At the PBEsol level, HfMo5CN5 (space group P3m1) (-4.5% biaxial strain in the (11-20) plane) shows a density of states within about 0.4 eV of the Fermi level of 0.390 states/eV per atom, an energy relative to the unstrained cell of 101.9 meV/atom and a mean in-plane stress, positive in tension of -36.34 GPa.
According to rev-vdW-DF2, Ge3BiGaTe6 (space group R3m) (under biaxial strain of +2.4% in the (0001) plane) (remark: doubtful: the average over energy may be far from the value at the Fermi level itself, and can even change the other way) has a density of states within about 0.4 eV of the Fermi level of 0.386 states/eV per atom.
At the PBEsol level, Ti7TaSiC3 (space group Cm) (+4.5% shear strain between [001] and [010]) shows a density of states within about 0.4 eV of the Fermi level of 0.689 states/eV per atom, an energy relative to the unstrained cell of 1.188 meV/atom and a shear stress of 0.570 GPa.
According to PBE, Hf4CN3 (space group C2/m) (relaxed from C2/m polymorph 2) has a density of states within about 0.4 eV of the Fermi level of 0.248 states/eV per atom.
According to PBEsol, orthorhombic Ba2LaCu3O7 (under biaxial strain of +3% in the (001) plane) (remark: doubtful) has a density of states within about 0.4 eV of the Fermi level of 0.413 states/eV per atom and an energy relative to the unstrained cell of 18.64 meV/atom.
According to vdW-DF-C09, NbWMo2S8 (space group Pmm2) (-3% uniaxial strain along [010], other dimensions held) has a density of states within about 0.4 eV of the Fermi level of 0.239 states/eV per atom.
At the PBE level, TaCrMo4N6 (space group P3m1) shows a density of states within about 0.4 eV of the Fermi level of 0.519 states/eV per atom, a spin polarisation near the Fermi level of 10.96 % and a largest spin moment on one atom of 1.323 μB.
According to PBE, Cr5Te8 (space group P-3m1) has a density of states within about 0.4 eV of the Fermi level of 0.435 states/eV per atom, a spin polarisation near the Fermi level of 66.01 % and a largest spin moment on one atom of 2.893 μB.
According to PBEsol, hafnium zirconium vanadium oxide (HfZrV2O8) (space group C222) (remark: doubtful) has a density of states within about 0.4 eV of the Fermi level of 0.435 states/eV per atom and a spin polarisation near the Fermi level of 91.56 %.
According to LDA, SrCaNi5Zn5 (space group Cmm2) (-1.5% uniaxial strain along [100]) has a density of states within about 0.4 eV of the Fermi level of 0.522 states/eV per atom, an energy relative to the unstrained cell of 1.385 meV/atom and a uniaxial stress, positive in tension of -1.985 GPa.
According to LDA, PtAg6CuAl8 (space group Pmmm) (on the lattice of PtNi6CuAl8) has a density of states within about 0.4 eV of the Fermi level of 0.173 states/eV per atom.
According to PBE, GdErV2O8 (space group I-4m2) has a density of states within about 0.4 eV of the Fermi level of 0.376 states/eV per atom, a spin polarisation near the Fermi level of -99.92 % and a largest spin moment on one atom of 6.822 μB.
According to LDA, TaNbSSe3 (space group P3m1) (-1.5% biaxial strain in the (0001) plane) (remark: doubtful) has a density of states within about 0.4 eV of the Fermi level of 0.677 states/eV per atom.
According to r2SCAN, TiNbSi4 (space group Pmma) (-3% biaxial strain in the (001) plane) has a density of states within about 0.4 eV of the Fermi level of 0.326 states/eV per atom, an energy relative to the unstrained cell of 34.38 meV/atom and a mean in-plane stress, positive in tension of -12.87 GPa.
According to r2SCAN, Co2Ni3Si10 (space group I4/mmm) has a density of states within about 0.4 eV of the Fermi level of 0.174 states/eV per atom.
According to PBE+D3(BJ), TaNbS4 (space group P-3m1) (+2.4% uniaxial strain along [1-100]) has a density of states within about 0.4 eV of the Fermi level of 0.489 states/eV per atom, an energy relative to the unstrained cell of 4.855 meV/atom and a uniaxial stress, positive in tension of 3.621 GPa.